Formula, Symmetry, Method, Logarithmic volume derivative of the magnetic moment, Bulk modulus B [GPa]
Mn2Zn, I4/mmm, r²SCAN, 0.72, 79.7
Cu2ZnAlS4, I-42m, r²SCAN, 2.90, 84.0
Fe4CoB2P, I4/mcm, r²SCAN, 1.48, 206
GdCuSi, P63/mmc, r²SCAN, 0.30, 86.7